First-principles data

r²SCAN gives Ta5MoC3N3 (space group Imm2) an average DOS within approximately ±0.4 eV of the Fermi level of 0.246 states/eV per atom.

PBE+D3(BJ) predicts that InB5N5P (space group No. 156) has an average DOS within approximately ±0.4 eV of the Fermi level of 0.229 states/eV per atom.

AM05 predicts that Mn4Ni3Pd (space group No. 229) (lattice parameters set to Mn4Zn3Pd values) has an average DOS within approximately ±0.4 eV of the Fermi level of 0.784 states/eV per atom and a highest spin moment of any atom of 3.468 μB.

GGA-PBE predicts that Co3NiSi8 (space group Pm-3m) has an average DOS within approximately ±0.4 eV of the Fermi level of 0.303 states/eV per atom.

optB88-vdW predicts that Re2WMoTe8 (space group No. 6) has an average DOS within approximately ±0.4 eV of the Fermi level of 0.405 states/eV per atom.

DFT-LDA predicts that Ga4Al2Sb2PN3 (space group No. 6) (+2.4% strain along the [001] axis, no transverse cell relaxation) has an average DOS within approximately ±0.4 eV of the Fermi level of 0.224 states/eV per atom.

GGA-PBE predicts that CuNi2O3 (space group No. 65) has an average DOS within approximately ±0.4 eV of the Fermi level of 0.667 states/eV per atom, a spin polarisation near the Fermi level of -10.00 % and a highest spin moment of any atom of 1.494 μB.

GGA-PBE gives MnZnPI (space group No. 8) (under biaxial strain of +1.5% in the (010) plane) an average DOS within approximately ±0.4 eV of the Fermi level of 0.175 states/eV per atom, a highest spin moment of any atom of 3.928 μB, a strain-induced change in total energy of 1.525 meV atom⁻¹ and an average in-plane stress (tensile positive) of 0.675 GPa.

PBEsol+D3(BJ) predicts that antimony (Sb) (space group No. 166) (input structure in space group P21/m) (remark: doubtful) has an average DOS within approximately ±0.4 eV of the Fermi level of 0.424 states/eV per atom.

LDA (VWN) gives ZrTi7Si8 (space group No. 38) an average DOS within approximately ±0.4 eV of the Fermi level of 0.594 states/eV per atom.

GGA-PBE gives Zr5CuPb3 (space group No. 193) (under biaxial strain of +0.5% in the (0001) plane) an average DOS within approximately ±0.4 eV of the Fermi level of 0.790 states/eV per atom, a strain-induced change in total energy of 0.839 meV atom⁻¹ and an average in-plane stress (tensile positive) of 1.140 GPa.

MS2 gives TiNb3Ru8Al4 (space group No. 166) an average DOS within approximately ±0.4 eV of the Fermi level of 0.264 states/eV per atom.

LDA (VWN) predicts that Sb8Se3Te (space group P3m1) (remark: doubtful) has an average DOS within approximately ±0.4 eV of the Fermi level of 0.453 states/eV per atom.

WC gives copper cobalt tin selenide (Cu2CoSnSe4) (space group No. 42) ([100]–[010] shear strain: +1.5%) an average DOS within approximately ±0.4 eV of the Fermi level of 0.501 states/eV per atom and a highest spin moment of any atom of 1.746 μB.

GGA-PBEsol predicts that Pd2LiBi (space group No. 221) has an average DOS within approximately ±0.4 eV of the Fermi level of 0.382 states/eV per atom.

GGA-PBEsol predicts that WMoN2 (space group P3m1) (+1% biaxial strain in the (0001) plane) has an average DOS within approximately ±0.4 eV of the Fermi level of 0.388 states/eV per atom, a strain-induced change in total energy of 4.525 meV atom⁻¹ and an average in-plane stress (tensile positive) of 7.408 GPa.

GGA-PBE gives CoRu3Si8 (space group No. 47) (lattice parameters set to CoNi3Si8 values) an average DOS within approximately ±0.4 eV of the Fermi level of 0.436 states/eV per atom.

GGA-PBE gives Co4Ge7Si (space group No. 5) (uniaxial [100] strain of +1.5%) an average DOS within approximately ±0.4 eV of the Fermi level of 0.429 states/eV per atom, a strain-induced change in total energy of 1.685 meV atom⁻¹ and a σ_uniaxial (tensile > 0) of 2.731 GPa.

GGA-PBE gives CrN (space group I4/mmm) (remark: doubtful) an average DOS within approximately ±0.4 eV of the Fermi level of 0.554 states/eV per atom.

GGA-PBE gives NiPtAg2Au4 (space group No. 123) an average DOS within approximately ±0.4 eV of the Fermi level of 0.501 states/eV per atom.

GGA-PBE predicts that lithium iron arsenide (LiFeAs) (space group No. 129) (FM ordering) has an average DOS within approximately ±0.4 eV of the Fermi level of 0.625 states/eV per atom, a spin polarisation near the Fermi level of -30.90 % and a highest spin moment of any atom of 0.383 μB.

PBE+D3 gives PbSn2 (space group P2) (remark: doubtful) an average DOS within approximately ±0.4 eV of the Fermi level of 0.492 states/eV per atom.

revTPSS predicts that Mg10TlAl (space group No. 5) (lattice parameters set to Mg10TlIn values) has an average DOS within approximately ±0.4 eV of the Fermi level of 0.403 states/eV per atom.

DFT-LDA gives ZrTiN2 (space group No. 12) an average DOS within approximately ±0.4 eV of the Fermi level of 0.387 states/eV per atom.

GGA-PBE predicts that PtBiSb (space group No. 146) (under biaxial strain of -1.5% in the (0001) plane) has an average DOS within approximately ±0.4 eV of the Fermi level of 0.277 states/eV per atom, a strain-induced change in total energy of 4.418 meV atom⁻¹ and an average in-plane stress (tensile positive) of -2.046 GPa.

r²SCAN predicts that Sn2Si4C3Ge3 (space group P3m1) (+1.6% uniaxial strain along [1-100], other dimensions held) has an average DOS within approximately ±0.4 eV of the Fermi level of 0.154 states/eV per atom.

optB88-vdW predicts that WMo2ReS8 (space group Pmm2) (-0.75% uniaxial strain along [001]) has an average DOS within approximately ±0.4 eV of the Fermi level of 0.248 states/eV per atom, a strain-induced change in total energy of 0.545 meV atom⁻¹ and a σ_uniaxial (tensile > 0) of -1.284 GPa.

PBE+D3(BJ) predicts that W2Sn2S3Se5 (space group No. 156) (P = 2 GPa) has an average DOS within approximately ±0.4 eV of the Fermi level of 0.282 states/eV per atom.

r²SCAN gives Mg5Cu2O7 (space group No. 12) an average DOS within approximately ±0.4 eV of the Fermi level of 0.148 states/eV per atom, a spin polarisation near the Fermi level of -86.77 % and a highest spin moment of any atom of 0.649 μB.

GGA-PBEsol predicts that HfZrTi2Ge4Si4 (space group No. 21) (uniaxial [010] strain of -1.5%) has an average DOS within approximately ±0.4 eV of the Fermi level of 0.341 states/eV per atom, a strain-induced change in total energy of 3.934 meV atom⁻¹ and a σ_uniaxial (tensile > 0) of -5.226 GPa.

PBE+D3(BJ) predicts that W3MoSe2Te6 (space group No. 6) has an average DOS within approximately ±0.4 eV of the Fermi level of 0.291 states/eV per atom.

r²SCAN gives tetragonal pentatantalum trisilicide (+1.6% biaxial (001) strain at constant perpendicular cell length) an average DOS within approximately ±0.4 eV of the Fermi level of 0.360 states/eV per atom, a strain-induced change in total energy of 13.29 meV atom⁻¹ and an average in-plane stress (tensile positive) of 8.147 GPa.